r2SCAN+SOC run on Ba2PN3 (space group No. 63) finished: r2SCAN gap with SOC = 1.87 eV
r2SCAN+SOC run on C22H8F14N2O4 (space group No. 2) finished: r2SCAN gap with SOC = 2.17 eV
r2SCAN+SOC run on TlCdSeCl (space group No. 156) finished: r2SCAN gap with SOC = 1.82 eV
r2SCAN+SOC run on Al2SnSe4 (space group Cccm) finished: r2SCAN gap with SOC = 1.94 eV
r2SCAN+SOC run on C10H11N3O3 (space group No. 2) finished: r2SCAN gap with SOC = 2.42 eV
r2SCAN+SOC run on TlHg3Cl7 (space group No. 12) finished: r2SCAN gap with SOC = 2.49 eV
r2SCAN+SOC run on K2LiInP2 (space group No. 72) finished: r2SCAN gap with SOC = 1.80 eV
r2SCAN+SOC run on FrBrCl3 (space group No. 1) finished: r2SCAN gap with SOC = 2.56 eV
r2SCAN+SOC run on C4H4Li2O6 (space group No. 20) finished: r2SCAN gap with SOC = 4.94 eV
r2SCAN+SOC run on C14H8N6O4Pb (space group No. 18) finished: r2SCAN gap with SOC = 2.12 eV
r2SCAN+SOC run on CsGaH2 (space group No. 62) finished: r2SCAN gap with SOC = 1.59 eV
r2SCAN+SOC run on Rb2SeO4 (space group Pnma) finished: r2SCAN gap with SOC = 4.76 eV
r2SCAN+SOC run on Rb2LiLuCl6 (space group Fm-3m) finished: r2SCAN gap with SOC = 5.75 eV
r2SCAN+SOC run on langbeinite-type K2Zn2Be3F12 finished: r2SCAN gap with SOC = 6.47 eV
r2SCAN+SOC run on Tl2CrO4 (space group No. 12) finished: r2SCAN gap with SOC = 2.37 eV
r2SCAN+SOC run on LiMo2SbO8 (space group No. 15) finished: r2SCAN gap with SOC = 2.07 eV